Within a learned potential, glassy Al₀.₇₅La₀.₂Si₀.₀₅O₁.₅₃ is found to have a mass density ρ_m of 3.745 g cm⁻³, an atomic number density of 77.14 atoms/nm³ and a coordination number averaged over all cations of 4.868.

a-Fe₀.₆₉Ni₀.₁₇P₀.₁₄ was studied in r2SCAN (remark: a learned potential made the glass), where its material density equals 7.478 g cm⁻³, its average atomic coordination equals 12.4, its average bond distance equals 2.550 Å and its energy of formation from the elements equals -0.0697 eV/atom.

amorphous La50Pb19Hf17Bi14 oxide was studied in r²SCAN+rVV10 (remark: a learned potential made the glass), where its material density equals 7.487 g cm⁻³, its modulus of elasticity equals 67.8 GPa, its average number of nearest neighbors per cation equals 5.70, its average bond distance equals 2.360 Å and its energy of formation from the elements equals -2.99 eV/atom.

Within r2SCAN, a-Fe₀.₄₃B₀.₃Co₀.₁₇Al₀.₁ (remark: a learned potential made the glass) is found to have a material density of 6.731 g cm⁻³, an average atomic coordination of 11.8, an average bond distance of 2.403 Å and an energy of formation from the elements of -0.0548 eV/atom.

Within r²SCAN+rVV10, glassy Al₀.₅₆Y₀.₂₄Si₀.₂O₁.₆ (remark: a learned potential made the glass) is found to have a material density of 3.567 g cm⁻³, a modulus of elasticity of 122 GPa, an average number of nearest neighbors per cation of 4.90, an average bond distance of 1.944 Å and an energy of formation from the elements of -3.33 eV/atom.

glassy Si₀.₅B₀.₄₅Li₀.₀₅O₁.₇ was studied in r²SCAN+rVV10 (remark: a learned potential made the glass), where its material density equals 2.118 g cm⁻³, its modulus of elasticity equals 44.7 GPa, its average number of nearest neighbors per cation equals 3.59, its average bond distance equals 1.548 Å and its energy of formation from the elements equals -2.77 eV/atom.

glassy Si₀.₆₈B₀.₂₂Mg₀.₁O₁.₇₉ was studied in r²SCAN+rVV10 (remark: a learned potential made the glass), where its material density equals 2.231 g cm⁻³, its modulus of elasticity equals 54.7 GPa, its average number of nearest neighbors per cation equals 3.79, its average bond distance equals 1.617 Å and its energy of formation from the elements equals -2.86 eV/atom.

Within r²SCAN+rVV10, glassy Pb₀.₅Bi₀.₃Ba₀.₂O₁.₁₅ (remark: a learned potential made the glass) is found to have a material density of 7.598 g cm⁻³, a modulus of elasticity of 30.8 GPa, an average number of nearest neighbors per cation of 4.31, an average bond distance of 2.385 Å and an energy of formation from the elements of -1.54 eV/atom.

Within r²SCAN+rVV10, glassy B₀.₆₁Y₀.₃₉Ox (remark: a learned potential made the glass) is found to have a material density of 3.666 g cm⁻³, a modulus of elasticity of 81.8 GPa, an average number of nearest neighbors per cation of 4.62, an average bond distance of 1.941 Å and an energy of formation from the elements of -3.13 eV/atom.

glassy ZnInOx (Zn:In = 54:46) was studied in r²SCAN+rVV10 (remark: a learned potential made the glass), where its material density equals 6.273 g cm⁻³, its modulus of elasticity equals 99.0 GPa, its average number of nearest neighbors per cation equals 4.79, its average bond distance equals 2.076 Å and its energy of formation from the elements equals -1.65 eV/atom.

Within r²SCAN+rVV10, glassy zirconium lanthanum hafnium oxynitride (La/(Zr+La+Hf) = 0.29, Hf/(Zr+La+Hf) = 0.21, N/(N+O) = 0.44) (remark: a learned potential made the glass) is found to have a material density of 6.655 g cm⁻³, a modulus of elasticity of 123 GPa, an average number of nearest neighbors per cation of 5.92, an average bond distance of 2.256 Å and an energy of formation from the elements of -2.77 eV/atom.

glassy As₀.₄Te₀.₃₅Sb₀.₂₅ was studied in r²SCAN+rVV10 (remark: a learned potential made the glass), where its material density equals 5.574 g cm⁻³, its modulus of elasticity equals 23.5 GPa, its average atomic coordination equals 2.76, its average bond distance equals 2.710 Å and its energy of formation from the elements equals 0.0771 eV/atom.

glassy Se₀.₅₄Sb₀.₂₅Ge₀.₂₁ was studied in r²SCAN+rVV10 (remark: a learned potential made the glass), where its material density equals 4.972 g cm⁻³, its modulus of elasticity equals 22.5 GPa, its average atomic coordination equals 2.75, its average bond distance equals 2.553 Å and its energy of formation from the elements equals -0.149 eV/atom.

Within r²SCAN+rVV10, amorphous Zn79Ge21 oxide (remark: a learned potential made the glass) is found to have a material density of 5.240 g cm⁻³, a modulus of elasticity of 84.5 GPa, an average number of nearest neighbors per cation of 4.21, an average bond distance of 1.940 Å and an energy of formation from the elements of -1.62 eV/atom.

glassy As-S (40 at.% S, balance As) was studied in a learned potential, where its mass density ρ_m equals 3.488 g cm⁻³, its atomic number density equals 36.36 atoms/nm³ and its average coordination number Z equals 2.604.

glassy Se₀.₅₅Sb₀.₂₅Ge₀.₁S₀.₁ was studied in r²SCAN+rVV10 (remark: a learned potential made the glass), where its material density equals 4.674 g cm⁻³, its modulus of elasticity equals 18.5 GPa, its average atomic coordination equals 2.54, its average bond distance equals 2.520 Å and its energy of formation from the elements equals -0.184 eV/atom.